Q: What does DFT (r2SCAN) give for the (11-20) surface of HfTi2C2 (R-3m) (9.4 Å film)?
A: The γ_surf is 3.0 J/m².